Computed values

Cd<sub>2</sub>Zn<sub>8</sub>Se<sub>7</sub>STe<sub>2</sub> (space group C2, No. 5) by LDA (remark: doubtful: it includes the strain energy of another functional's geometry) → formation energy from the elements -0.49 eV per atom
Mg<sub>2</sub>Zn<sub>3</sub>Ga<sub>4</sub> (space group Fmmm, No. 69), (110) facet, 6.6 Å thick layer by r2SCAN (remark: doubtful: the cells may differ in a second way, such as a distortion that only some of them made, so their differences needn't come from the stated change) → electronic DOS in a window of about ±0.2 eV centered on the Fermi energy 0.301 states/eV per atom
CuAl<sub>4</sub> (space group R-3m, No. 166) by r2SCAN → cell length a 2.786 Å, unit-cell parameter c 33.30 Å, ρ<sub>calc</sub> 3.818 g/cc, average nearest-neighbor distance ⟨d<sub>NN</sub>⟩ 2.667 Å, shortest interatomic distance 2.589 Å
Al<sub>8</sub>PAs<sub>3</sub>Sb<sub>4</sub> (space group R3m, No. 160), substitutional Sn on the Sb site (site 1 of 4), Sn doping level: 25% by TASK → calculated ε(lowest unoccupied) − ε(highest occupied) 0.000 eV
Nb5Se4 (space group I4/m), Hf substituting for Nb (12-fold site), 1 in 15 by MACE-MPA-0 (machine-learned potential) → ΔE<sub>sub</sub> -0.21 eV
aluminum diboride (AlB<sub>2</sub>) (space group P6/mmm, No. 191), substitutional Cu on the Al site, 1/8 substitution by MS-B86bl → electronic DOS in a window of about ±0.4 eV centered on the Fermi energy 0.130 states/eV per atom
HfBi3 (space group Cmcm) by HSE06 → electronic DOS in a window of about ±0.4 eV centered on the Fermi energy 0.450 states/eV per atom, arithmetic mean of the Voigt and Reuss shear moduli 28.60 GPa, modulus of elasticity (Hill average) 74.44 GPa, Poisson's ratio (Voigt–Reuss–Hill average) 0.301, aggregate compressional wave velocity V<sub>P</sub> 2.887 km/s, speed of sound (shear waves, polycrystal) 1.539 km/s
Y<sub>2</sub>BiSbO<sub>8</sub> (space group Cmmm, No. 65) by PBEsol → K<sub>0</sub> 155 GPa
AlSiCN (space group P3m1, No. 156), (11-20) facet, 9.3 Å thick layer by r2SCAN → calculated minimum direct band gap 2.719 eV
Pd2AuCu2 (space group C2/m), (001) surface, 4.3 Å film by HSE06 → workfunction 4.65 eV
Ta3WRu2 (space group Imma), (001) surface, 20.1 Å film by r2SCAN → specific surface energy 2.97 J/m2
SrCaNiZn (space group R3m) by HISS → calculated band gap 0.00 eV